r2SCAN+rVV10 run on SiMe3(OEt) adsorbed on Si0.5Ge0.5(100)-(2×1), with one H on each dimer atom, intact molecule, surface coverage 0.82 nm^-2 (remark: one random arrangement of the alloy) finished: shortest nonbonded distance from adsorbate O to surface H = 2.59 Å